Computed values

HCl phase III (221) was studied in r²SCAN+rVV10, where its surface energy per unit area equals 0.1 J/m2.

BaAg<sub>2</sub>O<sub>2</sub> (10-10) in P-3m1 was studied in r²SCAN (remark: perhaps lowered by a distortion), where its surface energy per unit area equals 0.3 J/m2.

Within r²SCAN, the (103) surface plane of monoclinic Ce1 Pd2 Sn2 in P2$_{1}$/m is found to have a surface energy per unit area of 1.0 J/m2.

TiFeNi<sub>14</sub> (001) in P4/mmm was studied in r²SCAN, where its surface energy per unit area equals 2.5 J/m2.

FePt<sub>6</sub>Zn (001) in P4/mmm was studied in r²SCAN, where its surface energy per unit area equals 1.9 J/m2.

Within GGA-PBEsol, ordered TiIn<sub>0.8</sub>Al<sub>0.2</sub> (111) in P4/mmm is found to have a surface energy per unit area of 1.6 J/m2.

SrAlSi<sub>5</sub>O<sub>2</sub>N<sub>7</sub> (010) in P1 was studied in r²SCAN, where its surface energy per unit area equals 1.8 J/m2.

Within r²SCAN, ZnBe<sub>3</sub>Te<sub>4</sub> (110) in I-42m is found to have a surface energy per unit area of 0.4 J/m2.